PBEsol run on TiW intermetallic (Pm-3m), [111] axis strained by +2.4%, remaining dimensions unchanged finished: density of states within about 0.2 eV of the Fermi level = 1.663 states/eV per atom, mean Fermi velocity = 4.467 10⁵ m/s, energy relative to the unstrained cell = 8.134 meV/atom, uniaxial stress, positive in tension = 6.517 GPa